DFT results

We ran DFT-PBEsol on YInN2 (Cm) (+3.6% biaxial strain in the (010) plane) (remark: doubtful) and found that its strain energy E_s is 34.94 meV/atom.
When NbNi9Al2 intermetallic (P4/mmm) (-1.5% uniaxial strain along [100]) is calculated with PET-MAD-S 1.6 (machine-learned potential), the strain energy E_s is 1.443 meV/atom and the stress along the uniaxial loading direction (positive for tension) is -2.702 GPa.
When magnesium mercury zinc sulfide (MgHgZnS3) (P3m1) (-2.4% biaxial strain in the (0001) plane, other dimensions held) is calculated with MACE-MPA-0 (machine-learned potential), the strain energy E_s is 11.32 meV/atom and the mean in-plane stress σ_∥ (positive = tensile) is -3.385 GPa.
We ran DFT-PBEsol on indium gallium aluminum oxide (InGa2AlO6) (R3) (-3% uniaxial strain along [11-20]) and found that its strain energy E_s is 7.944 meV/atom and its stress along the uniaxial loading direction (positive for tension) is -8.059 GPa.
We ran CHGNet 0.3.0+D3(BJ) (machine-learned potential) on MgHgSeTe (R3m) (+2.25% shear strain between [11-20] and [0001]) (remark: doubtful: it relaxed to a cell whose proportions differ from the given one's by over 8%) and found that its strain energy E_s is -1.322 meV/atom and its shear stress is -0.182 GPa.
When Na3As-type Rb3Sb (+1.2% biaxial strain in the (0001) plane) is calculated with DFT-PBEsol, the strain energy E_s is 1.134 meV/atom and the mean in-plane stress σ_∥ (positive = tensile) is 0.330 GPa.
We ran PBE+D3(BJ) on LiHS (Pmc21) (-2% uniaxial strain along [010]) and found that its strain energy E_s is 1.062 meV/atom and its stress along the uniaxial loading direction (positive for tension) is -1.017 GPa.
We ran DFT-PBEsol on LaAgPb5 intermetallic (P4/mmm) (+0.75% biaxial strain in the (001) plane) (remark: doubtful) and found that its strain energy E_s is 0.454 meV/atom.
When TaWMo2 intermetallic (P2/m) (+1% biaxial strain in the (001) plane) is calculated with PET-OMAD-S (machine-learned potential), the strain energy E_s is 3.370 meV/atom and the mean in-plane stress σ_∥ (positive = tensile) is 3.357 GPa.
When copper indium aluminum sulfide (CuInAl4S8) (R3m) (-1.5% biaxial strain in the (11-20) plane) is calculated with SevenNet-0 (machine-learned potential), the strain energy E_s is 4.045 meV/atom and the mean in-plane stress σ_∥ (positive = tensile) is -2.327 GPa.
When Sn2GeSeTe2 (P3m1) (+1% biaxial strain in the (0001) plane, other dimensions held) is calculated with DFT (LDA), the strain energy E_s is 1.977 meV/atom and the mean in-plane stress σ_∥ (positive = tensile) is 1.125 GPa.
We ran PET-MAD-S 1.6 (machine-learned potential) on gallium aluminum oxide (Ga3AlO6) (Cm) (+3% biaxial strain in the (001) plane, other dimensions held) and found that its strain energy E_s is 23.57 meV/atom and its mean in-plane stress σ_∥ (positive = tensile) is 11.62 GPa.
We ran DFT-PBEsol on Pb4SnTe5 (C2/m) (+1% biaxial strain in the (100) plane, other dimensions held) and found that its strain energy E_s is 2.053 meV/atom and its mean in-plane stress σ_∥ (positive = tensile) is 1.011 GPa.
We ran PET-OMAD-S (machine-learned potential) on Ni6BSi2 (P-62m) (+1.6% biaxial strain in the (10-10) plane) and found that its strain energy E_s is 4.450 meV/atom and its mean in-plane stress σ_∥ (positive = tensile) is 4.392 GPa.
When CdGeSb2Se5 (P3m1) (+0.5% biaxial strain in the (0001) plane) is calculated with rev-vdW-DF2, the strain energy E_s is 0.312 meV/atom and the mean in-plane stress σ_∥ (positive = tensile) is 0.440 GPa.
We ran DFT-PBE on Al3PAs2 (I-4m2) (+1.2% uniaxial strain along [001]) and found that its strain energy E_s is 0.766 meV/atom and its stress along the uniaxial loading direction (positive for tension) is 0.938 GPa.